First-principles data

DFT-r2SCAN predicts that CaAl2O(BO3)2 (0001) (R-3c, rhombohedral) (outermost layer a half layer of Ca, subsurface O3B) has an outward relaxation of surface Ca atoms relative to the slab center of -0.82 Å. DFT-r2SCAN predicts that Mg3PdO2(BO3)2 (100) (C2/m, monoclinic) (outermost layer O, subsurface Mg, O and B) has an outward relaxation of surface O atoms relative to the slab center of -0.05 Å. DFT-r2SCAN predicts that the (201) surface of Sc4SeS5 (C2/m) (ending in half a plane of Se over S) has an outward relaxation of surface Se atoms relative to the slab center of -0.10 Å. DFT-r2SCAN gives Y3Ru (001) (Pnma, orthorhombic) (outermost layer Ru, subsurface Y) an outward relaxation of surface Ru atoms relative to the slab center of -0.64 Å. r2SCAN+rVV10 predicts that C9H4MnN2O4 (001) (P21/c, monoclinic) (outermost layer H (out of CH2), subsurface N (out of NH), C, H (out of NH), C, N, CH (out of CH2) and C) has an outward relaxation of surface H atoms relative to the slab center of 0.20 Å. r2SCAN+rVV10 gives C6H16Ag2Cl4N2 (001) (P21/c, monoclinic) (outermost layer Cl, subsurface H) an outward relaxation of surface Cl atoms relative to the slab center of -0.01 Å. r2SCAN+rVV10 predicts that SrCuSb (10-12) (P63/mmc, hexagonal) (outermost layer CuSb, subsurface 2 Sr) has an outward relaxation of surface Cu atoms relative to the slab center of -0.31 Å and an outward relaxation of surface Sb atoms relative to the slab center of 0.01 Å. DFT-r2SCAN gives beta-WB (001) (Cmcm, orthorhombic) (outermost layer a half layer of WB, subsurface WB) an outward relaxation of surface W atoms relative to the slab center of -0.21 Å and an outward relaxation of surface B atoms relative to the slab center of -0.11 Å.